crystal & space group & system & functional & result \\
\hline
GaAl₂PAs₂ & No. 119 & +3.6% (001) biaxial strain & DFT-PBEsol & energy relative to the unstrained cell 18.81 meV/atom; mean in-plane stress, positive in tension 3.722 GPa \\
CsRbNaAlH6 & F-43m & -1% biaxial strain in the (001) plane & PET-MAD-S 1.6 (machine-learned potential) & energy relative to the unstrained cell 0.395 meV/atom; mean in-plane stress, positive in tension -0.443 GPa \\
ZnS & P63mc & +2% biaxial strain in the (0001) plane & DFT-r2SCAN & energy relative to the unstrained cell 7.666 meV/atom; mean in-plane stress, positive in tension 3.055 GPa \\
ZrAgGa₂ & No. 123 & +1.5% (001) biaxial strain & PET-OMAD-S (machine-learned potential) & energy relative to the unstrained cell 2.737 meV/atom; mean in-plane stress, positive in tension 1.590 GPa \\
PbSn₅Se₆ & No. 12 & sheared by +1.2% between the [001] and [010] axes & HISS & energy relative to the unstrained cell 0.406 meV/atom; shear stress 0.407 GPa \\
Hf₃PtSe₈ & No. 164 & +1.6% (0001) biaxial strain & rVV10 & energy relative to the unstrained cell 5.277 meV/atom; mean in-plane stress, positive in tension 2.067 GPa \\
Hf₂Ge & No. 140 & uniaxially strained by +3% along [100] & MS0 & energy relative to the unstrained cell 11.24 meV/atom; uniaxial stress, positive in tension 6.258 GPa \\
ZrMo2O8 & Pmn21 & +2% uniaxial strain along [010], other dimensions held & DFT-r2SCAN & energy relative to the unstrained cell 1.274 meV/atom; uniaxial stress, positive in tension 1.020 GPa \\